DFT results

Formula	Symmetry	Functional	Remark	net spin moment [Bohr magnetons per atom]
monoclinic Sr2WO4(O2)	P2_1/c, no. 14	r2SCAN+rVV10	-	0.00
orthorhombic LiC	Cmcm, no. 63	r2SCAN	-	0.00
trirutile Ta2VO6	-	r2SCAN+U	-	0.00
orthorhombic RbKPdP2	Cmcm, no. 63	r2SCAN+rVV10	-	0.00
tetragonal Sr4TaO6	P4/mmm, no. 123	r2SCAN	-	0.00
triclinic Mn4Fe3Ga2	P-1, no. 2	r2SCAN	-	0.00
tetragonal MnGeP2	I-42d, no. 122	r2SCAN	-	0.00
tetragonal B2CS	I-42d, no. 122	r2SCAN	-	0.00
rhombohedral Sc3S2Cl2	R-3m, no. 166	r2SCAN	-	0.00
tetragonal Li3Nd2Te12Se2	P-4m2, no. 115	vdW-DF3-opt2	4f moments left out	0.00
AcVO4	P21/c	r2SCAN+U	-	0.00
trigonal Ag2RhIrS4	P-3m1, no. 164	HSE06	-	0.00
monoclinic LaBO3	Cc, no. 9	r2SCAN	-	0.00
orthorhombic K3InP2	Ibam, no. 72	r2SCAN+rVV10	-	0.00
orthorhombic Ag2O3	Fdd2, no. 43	r2SCAN+U	-	0.00
orthorhombic IrBeB	Pnma, no. 62	HSE06	-	0.00
monoclinic YSiHBrF3	Pm, no. 6	r2SCAN	-	0.00
cubic Sr3LaBi3	P2_13, no. 198	r2SCAN+rVV10	-	0.00
tetragonal BaLaSbSe	P4/mmm, no. 123	HSE06	-	0.00
ScAsS	P4/nmm	r2SCAN	-	0.00
Sc2Ti3Ni4ZnSn5	Imm2	r2SCAN	-	0.00
RbBaP	P4/nmm	r2SCAN+rVV10	-	0.00
tetragonal Li5Sc4NbRh4HgSn5	I-4, no. 82	r2SCAN	-	0.00
NaCaNi2H6	Fm-3m	r2SCAN	-	0.00
LiAlGe2Si7As2	R3m	r2SCAN	-	0.00
Ti5C4H	I4/m	r2SCAN	-	0.00
cubic HfTiNbTc	F-43m, no. 216	PBEsol	-	0.00
hexagonal TiSe	P6_3mc, no. 186	HSE06	-	0.00
monoclinic Bi4Ni2O9	P2_1/c, no. 14	r2SCAN	-	0.00
monoclinic YAsO3	P2_1/m, no. 11	r2SCAN+rVV10	-	0.00
Sr4O3	R-3m	r2SCAN+rVV10	-	0.00
hexagonal TbAu3In2	P6_3/mmc, no. 194	PBEsol	4f moments left out	0.00